Relaxed structures from a DFT study of the reaction Zn-O + HF → Zn-F + H-O of one molecule with one Zn-O bond in amorphous ZnSnO3

They can include metastable forms, forms that only their symmetry keeps from distorting, and reference structures, such as a clean host or a free molecule. Many lattices were held, and may come from another functional. Learned potentials proposed many of the starting structures, and made any amorphous part.

A cell of the film with the gas or its products, at a minimum along the reaction's path (1 F, 1 H, 63 O, 21 Sn and 21 Zn atoms), relaxed in r2SCAN+rVV10:
107
Lattice="10.8357 0.1535 0.0463 0.1577 10.8303 0.1235 0.0515 0.1211 10.7823" pbc="T T T"
O 10.037 0.637 0.082
O 9.77 4.505 0.101
O 1.39 9.002 0.255
O 5.407 1.189 0.368
Sn 0.875 4.561 0.497
O 7.351 4.778 0.539
O 9.118 6.909 0.504
Sn 3.82 2.521 0.645
O 4.131 9.442 0.601
O 7.488 10.347 0.616
Zn 3.667 7.54 0.889
Zn 7.818 8.208 1.024
O 2.758 4.309 1.096
O 0.471 2.665 1.237
O 9.712 9.119 1.235
Zn 2.34 10.424 1.246
Zn 6.749 3.203 1.485
Sn 0.288 7.531 1.521
Sn 5.671 10.224 1.568
O 8.335 1.999 1.654
O 4.849 6.209 1.807
Zn 8.743 5.424 1.863
Sn 9.25 10.937 1.924
O 4.92 3.271 2.224
O 2.334 7.144 2.219
O 2.802 1.58 2.269
O 6.413 8.548 2.334
O 10.853 5.741 2.441
Sn 3.654 4.843 2.808
O 10.742 0.542 3.023
Sn 0.969 2.131 3.143
O 2.866 9.98 3.104
O 5.421 0.238 3.233
F 7.383 4.006 3.234
O 7.904 6.451 3.27
Sn 5.964 6.901 3.44
O 0.324 8.355 3.43
H 7.502 2.128 3.519
O 2.107 3.886 3.703
O 8.629 10.126 3.656
Sn 3.614 0.737 3.967
O 10.371 3.46 4.03
Sn 2.322 8.228 3.953
O 4.923 5.26 4.288
O 4.345 8.044 4.308
O 7.351 1.926 4.465
Sn 0.53 5.04 4.469
Zn 5.922 3.512 4.639
Zn 7.143 10.847 4.573
Sn 10.396 9.952 4.727
O 2.027 6.409 4.793
O 1.873 1.309 4.898
Zn 9.102 2.525 5.047
O 4.481 2.223 5.155
Zn 8.116 5.95 5.158
O 6.601 7.29 5.389
O 1.432 9.34 5.547
O 9.958 6.115 5.628
O 9.88 0.788 5.729
O 4.034 10.391 5.872
Sn 5.272 8.72 5.96
Zn 2.881 3.053 6.149
O 6.911 4.508 6.077
O 9.553 8.87 6.185
O 1.236 4.146 6.286
O 6.617 10.171 6.28
Zn 2.589 5.834 6.53
Zn 4.931 1.05 6.779
Sn 2.195 10.661 6.849
O 8.877 2.89 6.947
Zn 5.602 5.81 6.859
O 3.951 4.693 7.175
Sn 10.137 7.314 7.366
O 4.798 7.532 7.421
Zn 8.045 9.397 7.38
O 2.984 1.486 7.517
Sn 9.763 1.261 7.691
O 1.333 6.721 7.657
Sn 7.26 3.555 7.879
O 6.108 1.926 7.951
Zn 0.317 4.278 8.013
O 0.628 0.23 8.069
O 8.231 7.665 8.158
O 9.654 5.574 8.37
O 2.879 9.424 8.359
O 8.575 10.848 8.626
O 6.699 5.266 8.657
O 10.765 8.598 8.863
Zn 1.685 1.994 9.033
O 10.586 2.649 8.967
O 5.668 10.188 9.013
Zn 3.499 4.91 9.071
Zn 5.354 8.147 9.171
Sn 1.831 7.889 9.265
O 1.75 4.064 9.441
Sn 6.792 0.775 9.556
Zn 3.853 10.594 9.592
O 7.898 2.523 9.657
Sn 8.216 6.236 9.699
O 3.614 6.989 9.806
O 4.763 3.902 10.14
Zn 10.456 9.924 10.122
O 6.557 7.353 10.416
O 2.753 1.188 10.451
O 1.014 6.582 10.698
Sn 9.601 2.685 10.818
Zn 5.638 5.542 10.842

A cell of the film after the reaction (1 F, 1 H, 63 O, 21 Sn and 21 Zn atoms), relaxed in r2SCAN+rVV10:
107
Lattice="10.8357 0.1535 0.0463 0.1577 10.8303 0.1235 0.0515 0.1211 10.7823" pbc="T T T"
Zn 6.113 5.141 0.143
Sn 9.177 2.771 0.25
O 5.367 1.121 0.336
Sn 0.875 4.515 0.34
O 1.383 9.008 0.307
Sn 3.88 2.521 0.646
O 9.164 6.784 0.626
O 4.158 9.359 0.619
O 7.45 10.32 0.592
Zn 3.871 7.412 0.878
O 7.697 4.218 1.001
Zn 7.81 8.197 0.994
O 2.728 4.224 1.058
O 9.652 9.124 1.056
O 0.225 2.814 1.264
Zn 2.311 10.456 1.269
Sn 0.164 7.536 1.417
Sn 5.659 10.206 1.586
O 5.114 6.057 1.722
Sn 9.272 10.898 1.828
O 8.268 1.856 1.902
Zn 6.7 2.97 2.11
Zn 8.829 5.392 2.061
O 2.714 1.553 2.202
O 4.836 3.238 2.329
O 2.671 6.873 2.324
O 10.838 5.771 2.416
O 6.442 8.545 2.37
Sn 3.595 4.949 2.744
O 10.833 0.514 2.85
Sn 0.898 2.193 3.086
O 2.96 9.933 3.065
O 5.415 0.332 3.204
O 0.432 8.392 3.257
O 7.858 6.334 3.374
Sn 5.962 6.894 3.457
O 8.692 10.115 3.592
O 2.065 3.92 3.671
F 7.47 3.796 3.773
Sn 3.559 0.743 3.932
Sn 2.383 8.172 3.902
O 10.311 3.504 4.029
O 4.855 5.294 4.296
O 4.378 8.078 4.348
Sn 0.484 5.097 4.411
Zn 7.2 10.897 4.439
Sn 10.49 10.073 4.608
O 1.776 1.321 4.789
O 1.96 6.445 4.834
Zn 8.841 2.666 4.923
Zn 5.753 3.557 4.881
O 4.271 2.3 5.143
O 7.033 1.829 5.16
Zn 8.085 6.019 5.328
O 6.548 7.274 5.413
O 1.484 9.38 5.423
O 9.826 0.943 5.529
O 9.959 6.29 5.501
Zn 2.528 2.958 5.892
O 4.024 10.472 5.92
Sn 5.289 8.802 5.991
H 6.97 1.539 6.088
O 9.687 9.046 6.12
O 6.711 10.129 6.15
O 1.156 4.239 6.243
O 6.783 4.618 6.277
Zn 2.523 5.787 6.572
Zn 5.364 5.909 6.625
Zn 4.647 1.297 6.841
O 8.808 2.998 6.929
Sn 2.156 10.553 6.903
O 3.941 4.752 7.247
Sn 10.329 7.492 7.2
Zn 8.103 9.446 7.272
O 2.742 1.512 7.439
Sn 9.759 1.325 7.516
O 1.509 7.095 7.511
O 4.821 7.615 7.454
O 6.07 1.893 7.903
O 8.297 7.683 7.935
Sn 7.205 3.569 7.968
Zn 0.238 4.168 7.983
O 0.522 10.709 8.009
O 9.928 5.792 8.176
O 2.86 9.487 8.465
O 8.578 10.895 8.517
O 10.712 2.554 8.752
O 5.703 10.1 9.008
Zn 1.724 2.078 9.07
O 7.098 5.173 9.059
O 10.662 8.428 9.077
Zn 3.625 4.998 9.16
Zn 5.499 8.036 9.199
Sn 1.852 7.924 9.334
O 1.829 4.112 9.357
Sn 6.8 0.701 9.517
Sn 8.592 6.446 9.533
O 7.829 2.453 9.64
Zn 3.932 10.55 9.676
O 3.656 7.007 9.8
Zn 10.489 10.141 9.911
O 4.886 3.909 10.178
O 2.786 1.201 10.412
O 9.923 4.621 10.367
O 6.809 7.309 10.399
O 9.936 0.942 10.784
O 1.125 6.572 10.759
